DFT results

Co$_3$Ag$_4$Cu (P2/m), +1.5% equibiaxial strain in (001) / EAM (force field) / energy relative to the unstrained cell: 4.664 meV/atom / mean in-plane stress, positive in tension: 3.331 GPa
Ga$_4$B$_3$As$_7$ (R3m), -1% equibiaxial strain in (0001) / r2SCAN meta-GGA / energy relative to the unstrained cell: 2.424 meV/atom / mean in-plane stress, positive in tension: -2.102 GPa